Calculated properties

* HCHO* → CH<sub>2</sub>* + O* on Ru(0001) with 1.3 2,4-dimethylpentadienyl ligands per nm² preadsorbed, 1.59 nm² cell, dmpd: 2,4-dimethylpentadienyl: RPBE//rev-vdW-DF2 (remark: not checked against measurements) reaction energy relative to isolated adsorbed species, without coadsorbate interactions -0.93 eV
* AlF<sub>3</sub>(a) → AlF<sub>2</sub>(a) + F(a) on the Rh(100) facet: optB88-vdW//rev-vdW-DF2 (remark: this method puts whole depositions too far uphill) reaction energy relative to isolated adsorbed species, without coadsorbate interactions 0.80 eV
* the reaction CHNH2* → CNH2* + H* on Al/Cu-terminated θ-CuAl2(101): optB88-vdW//rev-vdW-DF2 (remark: not checked against measurements) reaction energy relative to isolated adsorbed species, without coadsorbate interactions 0.43 eV